- Sr3GaN3 [P6_3/m, #176]: a calculation of effective masses (r2SCAN on HSE06's structure, without spin-orbit coupling) mean hole effective mass mh* 1.94 mₑ, m*_DOS,e 0.25 mₑ, minimum directional electron effective mass 0.20 mₑ, electron effective mass in the heaviest direction 0.43 mₑ, CB to CB+1 separation ΔE at the CBM k-point 1.48 eV, DOS effective mass md* for holes 5.41 mₑ
- silver indium sulfide [R-3m, #166]: a calculation of effective masses (r2SCAN on HSE06's structure, without spin-orbit coupling) mean hole effective mass mh* 0.52 mₑ, m*_DOS,e 0.89 mₑ, minimum directional electron effective mass 0.32 mₑ, electron effective mass in the heaviest direction 0.44 mₑ, CB to CB+1 separation ΔE at the CBM k-point 3.06 eV, DOS effective mass md* for holes 5.31 mₑ
- NaInSeS [R3m]: a calculation of effective masses (r2SCAN on HSE06's structure, without spin-orbit coupling) mean hole effective mass mh* 1.65 mₑ, m*_DOS,e 0.88 mₑ, minimum directional electron effective mass 0.35 mₑ, electron effective mass in the heaviest direction 0.59 mₑ, CB to CB+1 separation ΔE at the CBM k-point 2.67 eV, DOS effective mass md* for holes 6.09 mₑ
- LiCaN [Pnma, #62]: a calculation of effective masses (r2SCAN on HSE06's structure, without spin-orbit coupling) mean hole effective mass mh* 2.77 mₑ, m*_DOS,e 0.33 mₑ, minimum directional electron effective mass 0.30 mₑ, electron effective mass in the heaviest direction 0.37 mₑ, CB to CB+1 separation ΔE at the CBM k-point 0.76 eV, DOS effective mass md* for holes 3.91 mₑ
- Rb2AgPdCl5 [P4/mmm, #123]: r2SCAN, averaged at 300 K mean hole effective mass mh* 0.493 mₑ
- rosiaite-type calcium metaantimonate: r2SCAN+rVV10, averaged at 300 K mean hole effective mass mh* 4.50 mₑ
- chalcopyrite silver gallium sulfide: a calculation of effective masses (r2SCAN on HSE06's structure, without spin-orbit coupling) mean hole effective mass mh* 1.06 mₑ, m*_DOS,e 0.18 mₑ, minimum directional electron effective mass 0.18 mₑ, electron effective mass in the heaviest direction 0.20 mₑ, CB to CB+1 separation ΔE at the CBM k-point 1.63 eV, DOS effective mass md* for holes 1.28 mₑ
- rhombohedral germanium selenide: r2SCAN+rVV10, averaged at 300 K mean hole effective mass mh* 0.22 mₑ
- KSn2I5 [I4/mcm, #140]: r2SCAN+rVV10, averaged at 300 K mean hole effective mass mh* 1.66 mₑ
- SnGeO3 [R-3, #148]: r2SCAN, averaged at 300 K mean hole effective mass mh* 0.57 mₑ
- Y4N2S3 [P-3m1, #164]: r2SCAN+rVV10, averaged at 300 K mean hole effective mass mh* 1.37 mₑ
- MgCuSn3P5 [C2, #5]: r2SCAN+rVV10, averaged at 300 K mean hole effective mass mh* 0.42 mₑ
- thallium tellurite [P3, #143]: r2SCAN, averaged at 300 K mean hole effective mass mh* 0.64 mₑ
- BiTaO4 [P2/c]: r2SCAN, averaged at 300 K mean hole effective mass mh* 0.90 mₑ
- LuGaGeO5 [Pbam, #55]: r2SCAN, averaged at 300 K mean hole effective mass mh* 3.84 mₑ
- NaLiZnS2 [P3m1]: r2SCAN, averaged at 300 K mean hole effective mass mh* 1.74 mₑ